DFT results

Li16Mn7MoTe8O48 (R3)
functional: r²SCAN+U
net magnetization: 0.3 μB/atom

BiSb3F20 (C2)
functional: an optimally tuned hybrid (PBE-based)
tuned fraction of short-range exact exchange: 41.6 %
second central moment of the Wannier function used in the tuning procedure: 0.56 Å²

Pr-Cu-Al compound PrCu2Al (Cmcm)
functional: r²SCAN
remark: 4f moments left out
net magnetization: 0.0 μB/atom

LaHfPd6 (P4/mmm)
functional: r²SCAN
calculated band gap E_g: 0.0 eV

yttrium copper silicide (Y2CuSi) (Amm2)
functional: r²SCAN+rVV10
remark: the magnetic order is undecided
net magnetization: 0.1 μB/atom

MnSbSe4 (P2/m)
functional: r²SCAN+rVV10
mass density: 5.75 g cm⁻³
formation energy with respect to competing phases: 37 meV per atom
atomisation energy per atom: 3.27 eV/atom
electronic density of states at the Fermi level N(E_F): 0.36 per eV per atom

BaLaN4 (C2), (10-1) surface
functional: r²SCAN
oxygen adsorption energy calculated with the r²SCAN functional: -0.022 eV

Y3Si6N11 (001) (P4bm)
functional: r²SCAN
remark: may be polar
E_surf: 2.3 J m-2

AuGeTe (P-3m1), (01-12) surface
functional: r²SCAN+D4
remark: perhaps lowered by a distortion
E_surf: 0.1 J m-2

LiRhGe4 (I4/mcm), (001) surface
functional: r²SCAN+rVV10
work function Φ: 3.4 eV

Ca3Pd2AsP2 (Cmcm)
functional: r²SCAN
formation energy: -1.2 eV/atom

mercury tantalum oxide (HgTa2O6) (Pbcn)
functional: HSE06
calculated minimum direct energy gap: 4.61 eV